Compound & Symmetry & Theory & Remark & Result \\
\hline
TiTaPdPt & P4mm & r2SCAN & - & Pt 5d orbital occupancy per atom 9.0; normalized first moment of the occupied Pt 5d projected density of states about E$_F$ -3.55 eV \\
ordered Ga$_{0.75}$Al$_{0.25}$ & Cmmm & r2SCAN & - & CIELAB lightness L* 98; colour parameter a* 0.00; CIE b* 0.00; C*$_{ab}$ 0.00 \\
CaAu$_2$Zn$_3$ & P6/mmm & r2SCAN & metallic, and in good metals electrons carry most of the heat & B/G ratio 2.52; longitudinal sound velocity 3.82 km s⁻¹; shear wave velocity 1.95 km s⁻¹; average speed of sound 2.18 km s⁻¹; Debye temp. 246 K; minimum lattice thermal conductivity 0.62 W/(m K) \\
LaRu2GeN & Cmcm & r2SCAN & - & density of states at the Fermi level 0.46 per eV per atom \\
KAg$_2$SbBr$_6$ & R3 & r²SCAN+rVV10 & - & electron effective mass 1.10 m_e \\
Ca4BiAsI2 & P2/m & r²SCAN+rVV10 & - & EFG V$_{zz}$ (Bi) 10.4 ×10²¹ V/m²; electric field gradient asymmetry η at the bismuth nucleus 0.86; Bi quadrupolar coupling constant C$_Q$ (absolute value) 106 MHz; highest zero-field quadrupole resonance frequency of the Bi nuclei 16.5 MHz; EFG V$_{zz}$ (As) 3.38 ×10²¹ V/m²; electric field gradient asymmetry η at the arsenic nucleus 0.84 \\
Cs2ThBr4Cl2 & C2/m & r²SCAN+rVV10 & - & density 4.47 g/cm³ \\
Ba2MgZn4Ge3 & P-4m2 & r2SCAN & - & Mg quadrupolar coupling constant C$_Q$ (absolute value) 8.24 MHz; highest zero-field quadrupole resonance frequency of the Mg nuclei 2.47 MHz \\
MgTiW(PO$_4$)$_3$ & Cc & r²SCAN+U & - & calculated direct gap E$_g$^dir 1.93 eV; calculated band gap including spin-orbit coupling 1.07 eV \\
Pd$_6$PtAg & P4/mmm & r2SCAN & - & Pd-4d N(E$_F$) per eV per Pd atom 1.13; Pt-5d N(E$_F$) per eV per Pt atom 1.28; Ag-4d N(E$_F$) per eV per Ag atom 0.092 \\
Cs3Li2UCl9 & P-3m1 & r²SCAN+U & - & magnetic moment per atom 0.1 Bohr magnetons per atom \\
GeSbS & Pnna & r²SCAN+rVV10 & - & ΔH$_f$ -0.2 eV per atom \\
Y$_2$NiGa$_7$ & P4mm & r2SCAN & - & mean Bader charge on yttrium atoms 1.67 e; mean Bader charge on nickel atoms -0.83 e; mean Bader charge on gallium atoms -0.36 e \\
Ta$_5$W$_4$Mn & P4/mmm & r2SCAN & - & Ta 5d orbital occupancy per atom 4.0; normalized first moment of the occupied Ta 5d projected density of states about E$_F$ -2.24 eV; W 5d orbital occupancy per atom 5.0; normalized first moment of the occupied W 5d projected density of states about E$_F$ -2.10 eV; Mn 3d orbital occupancy per atom 5.9; normalized first moment of the occupied Mn 3d projected density of states about E$_F$ -1.57 eV \\
Ba$_2$PdGaAl$_6$ & R-3m & r2SCAN & - & resistivity × MFP, worst axis 32.5 ×10⁻¹⁶ Ω m² \\
C$_{13}$H$_{11}$FO$_4$ & P-1 & r²SCAN+rVV10 & - & mean Bader charge on carbon atoms 0.35 e; mean Bader charge on hydrogen atoms 0.07 e; mean Bader charge on oxygen atoms -1.18 e; mean Bader charge on fluorine atoms -0.69 e \\
MnPt$_{14}$Ga & Amm2 & r2SCAN & - & magnetic moment per atom 0.0 Bohr magnetons per atom \\
Cr(NH$_3$)$_4$ICl$_2$ & C2/m & r²SCAN+U+rVV10 & - & electron effective mass 19.00 m_e \\
La$_4$MgGa$_2$ & R-3m & r2SCAN & - & density of states at the Fermi level 0.94 per eV per atom \\
ZrIr$_4$Sn$_6$ & I-42m & r2SCAN & - & C$_{abs}$/V of a small sphere in water (400–700 nm) 9.3 μm²/μm³; C$_{abs}$/V of a small sphere in water (700–1350 nm) 6.2 μm²/μm³ \\
LaZn$_5$ & Cmmm & r2SCAN & - & La-5d N(E$_F$) per eV per La atom 0.86; La-4f N(E$_F$) per eV per La atom 0.14; Zn-3d N(E$_F$) per eV per Zn atom 0.008 \\
Ni$_5$Rh$_4$ & I4/mmm & r2SCAN & - & Ni-3d N(E$_F$) per eV per Ni atom 0.78; Rh-4d N(E$_F$) per eV per Rh atom 0.91 \\
Sr$_2$IrGa$_3$ & P6$_3$/mmc & r2SCAN & - & real part of the dielectric constant at a wavelength of 633 nm 4.3; imaginary relative permittivity (2nk) at 633 nm 17 \\
Sr$_2$MgZn$_4$Si$_3$ & P-4m2 & r2SCAN & - & Zn 3d orbital occupancy per atom 10; normalized first moment of the occupied Zn 3d projected density of states about E$_F$ -7.69 eV; Si 3p orbital occupancy per atom 4.1; normalized first moment of the occupied Si 3p projected density of states about E$_F$ -2.76 eV \\